First-principles data

* amorphous Al2O3 with 7.2 OH per nm², C atom (bonded to H and 2 O) of intact adsorbed HCOOH, coverage 0.90 per nm²: r²SCAN on r²SCAN+rVV10 geometries (remark: one small patch, and a learned potential made the glass; the surface is metastable, as it has a lower form; at best metastable, as a reacted form is lower) Bader charge of C (ground state) 1.65 e
* gaseous tetrakis(ethylmethylamido)hafnium (Hf(NEtMe)4), C atom (bonded to 2 H, N and C; one of 4 alike), gas phase, single molecule: r²SCAN on r²SCAN+rVV10 geometries Bader charge of C (ground state) 0.46 e, Bader charge of C (with the core hole, counting its charge) -0.69 e
* hydroxylated monoclinic HfO₂(1̄11) surface (2.3 terminal OH/nm², 2.3 bridging OH/nm²), C atom (bonded to 2 H and 2 C) of intact adsorbed (3-aminopropyl)triethoxysilane, surface coverage 0.76 nm⁻²: r²SCAN on r²SCAN+rVV10 geometries (remark: partly dissociated, with a bond stretched by over 18%; a bond of the surface opens) Bader charge of C (ground state) 0.03 e, Bader charge of C (with the core hole, counting its charge) -1.06 e, adsorbate's gain of Bader electrons with the core hole (which overstates the charge transfer) 0.12
* Mo(110)-(2×1)-O (θ = 1/2, 3-fold hollow sites), C atom (bonded to 3 H and C) of intact adsorbed EtOH, surface coverage 0.89 nm⁻²: r²SCAN on r²SCAN+rVV10 geometries Bader charge of C (ground state) -0.01 e